Computed values

Crystal	Space group	System	Functional	Result
Mo2Re2S7Se	P3m1	at 1.5 GPa	HSE06+D3(BJ)	theoretical electronic band gap 0.0 eV
CoSnBr6	R-3	-	PBEsol	magnetic moment per atom 0.4 μB per atom
Mg4SiGe3N8	P-4	-	PBEsol	volume per atom 11 Å^3/atom
Al2FeCu2	I4/mmm	-	r2SCAN	volume per atom 12 Å^3/atom